First-principles data

the reactant complex of the gas-phase ligand exchange Ti(N(CH3)2)4 + AlI3 → Ti(N(CH3)2)3I + Al(N(CH3)2)I2 (singlet) was studied in ωB97M-V//ωB97X-D3(BJ) (remark: not checked against measurements), where its H − H(separated reactants) at 298 K equals -181.4 kJ/mol.
Within PBE0-D3(BJ)//ωB97X-D3(BJ), the complex of CoI(CO)<sub>3</sub> with SiH<sub>2</sub>ICH<sub>2</sub>CHCH<sub>2</sub> formed when Co(CH<sub>2</sub>CHCH<sub>2</sub>)(CO)<sub>3</sub> and SiH<sub>2</sub>I<sub>2</sub> exchange ligands in the gas phase (singlet) (remark: not checked against measurements) is found to have a H − H(separated reactants) at 298 K of -33.0 kJ/mol.
the reactant complex of the gas-phase protolysis WBr5 + CH3CH2OH → W(CH3CH2O)Br4 + HBr (doublet) was studied in ωB97M-V//ωB97X-D3(BJ) (remark: not checked against measurements; strong spin-orbit coupling is left out), where its H − H(separated reactants) at 298 K equals -81.3 kJ/mol.
the reactant complex of the gas-phase ligand exchange MoO2(CH3)Cl + Al(CH3)3 → MoO2(CH3)2 + Al(CH3)2Cl (singlet) was studied in ωB97M-V//ωB97X-D3(BJ) (remark: not checked against measurements), where its H − H(separated reactants) at 298 K equals -81.3 kJ/mol.
the IrH(PF<sub>3</sub>)<sub>4</sub>···CH<sub>3</sub> pre-reaction complex for gas-phase abstraction leading to Ir(PF<sub>3</sub>)<sub>4</sub> + CH<sub>4</sub> (doublet) was studied in ωB97M-V//ωB97X-D3(BJ) (remark: not checked against measurements; strong spin-orbit coupling is left out), where its H − H(separated reactants) at 298 K equals -3.9 kJ/mol.
Within ωB97M-V//ωB97X-D3(BJ), the Ti(CH<sub>3</sub>)Cl<sub>3</sub>···NH<sub>2</sub> pre-reaction complex for gas-phase abstraction leading to Ti(CH<sub>2</sub>)Cl<sub>3</sub> + NH<sub>3</sub> (doublet) (remark: not checked against measurements) is found to have a H − H(separated reactants) at 298 K of -56.0 kJ/mol.
Within PBE0-D3(BJ)//ωB97X-D3(BJ), the reactant complex of the gas-phase ligand exchange SiH(N(CH3)2)3 + Zn(C2H5)2 → Si(CH2CH3)(N(CH3)2)3 + ZnH(C2H5) (singlet) (remark: not checked against measurements) is found to have a H − H(separated reactants) at 298 K of -30.6 kJ/mol.
Within ωB97M-V//ωB97X-D3(BJ), the product complex of the gas-phase ligand exchange HfH(CH3O)3 + AlH3 → HfH2(CH3O)2 + AlH2(CH3O) (singlet) (remark: not checked against measurements) is found to have a H − H(separated reactants) at 298 K of -153.7 kJ/mol.
Within PBE0-D3(BJ)//ωB97X-D3(BJ), an intermediate species in the vapor-phase ligand exchange of RhCl3 with GeH4 producing RhHCl2 and GeH3Cl (2S+1 = 1, sole reacting bonds present: Rh–Cl (reactant side), Rh–H (product side)) (remark: not checked against measurements; a ground state's spin is unsure) is found to have a H − H(separated reactants) at 298 K of -91.9 kJ/mol.
Within r2SCAN-D4//ωB97X-D3(BJ), the prereaction complex for the ligand exchange Sc(C<sub>2</sub>H<sub>5</sub>)Cl<sub>2</sub>(g) + Zn(C<sub>2</sub>H<sub>5</sub>)<sub>2</sub>(g) → Sc(C<sub>2</sub>H<sub>5</sub>)<sub>2</sub>Cl(g) + Zn(C<sub>2</sub>H<sub>5</sub>)Cl(g) (singlet) (remark: not checked against measurements) is found to have a H − H(separated reactants) at 298 K of -125.1 kJ/mol.
Within ωB97M-V//ωB97X-D3(BJ), the product complex of the gas-phase ligand exchange Ru(CH2CHCH2)2(cod) + SiH2Cl2 → Ru(CH2CHCH2)(cod)Cl + SiH2ClCH2CHCH2 (singlet; cod: 1,5-cyclooctadiene) (remark: not checked against measurements) is found to have a H − H(separated reactants) at 298 K of 3.7 kJ/mol.
an intermediate of the gas-phase ligand exchange Ni(tmeda)Cl2 + AlI3 → Ni(tmeda)ClI + AlClI2 (triplet, with both the old and the new bonds; tmeda: tetramethylethylenediamine) was studied in r2SCAN-D4//ωB97X-D3(BJ) (remark: not checked against measurements), where its H − H(separated reactants) at 298 K equals -130.5 kJ/mol.
the reactant complex of the gas-phase ligand exchange ReF6 + Al(C2H5)3 → Re(C2H5)F5 + Al(C2H5)2F (doublet) was studied in ωB97M-V//ωB97X-D3(BJ) (remark: not checked against measurements; strong spin-orbit coupling is left out), where its H − H(separated reactants) at 298 K equals -21.4 kJ/mol.
Within PBE0-D3(BJ)//ωB97X-D3(BJ), the reactant complex for gas-phase oxidative addition of H<sub>2</sub>O to MoI<sub>4</sub> to give MoH(OH)I<sub>4</sub> (triplet) (remark: not checked against measurements) is found to have a H − H(separated reactants) at 298 K of -45.3 kJ/mol.
the prereaction complex for the ligand exchange NiCl<sub>2</sub>(g) + AlH(CH<sub>3</sub>)<sub>2</sub>(g) → NiHCl(g) + Al(CH<sub>3</sub>)<sub>2</sub>Cl(g) (triplet) was studied in PW6B95-D3(BJ)//ωB97X-D3(BJ) (remark: not checked against measurements), where its H − H(separated reactants) at 298 K equals -117.9 kJ/mol.
Within PBE0-D3(BJ)//ωB97X-D3(BJ), the reactant complex of the gas-phase ligand exchange Ir(Me-amd)(CO)2 + SiH2Cl2 → IrCl(CO)2 + SiH2ClN(C(CH3)(NCH3))(CH3) (singlet; Me-amd: N,N'-dimethylacetamidinate) (remark: not checked against measurements) is found to have a H − H(separated reactants) at 298 K of -24.5 kJ/mol.